Calculated properties

Task: estimate the r2SCAN result for the ordered In₀.₂₅Al₀.₇₅As₀.₇₅Sb₀.₂₅(11-20) surface in R3m, no. 160 (6.3 Å film).
Answer: EA 4.8 eV

Task: estimate the PBEsol result for the Ga_Zn defect in Y₃ZnN in Pnma, no. 62 (1 in 8) (remark: doubtful: the average over energy may be far from the value at the Fermi level itself, and can even change the other way).
Answer: D(E) averaged from about 0.4 eV below to about 0.4 eV above EF 0.418 states/eV per atom